With r²SCAN, we obtain for Ti3Ni3GeSi2 (P-62m) an interband ε2 at 3 eV of 16 and an interband ε2 at 5 eV of 8.4.

Calculations on Rh3Ir2Cu (P4/mmm) with r²SCAN yield an interband ε2 at 3 eV of 16 and an interband ε2 at 5 eV of 4.6.

Calculations on CaPdGaGe2 (I-4m2) with r²SCAN yield an interband ε2 at 3 eV of 17 and an interband ε2 at 5 eV of 9.5.

Calculations on Cu6PdPt2 (R-3m) with r²SCAN yield an interband ε2 at 3 eV of 10 and an interband ε2 at 5 eV of 4.2.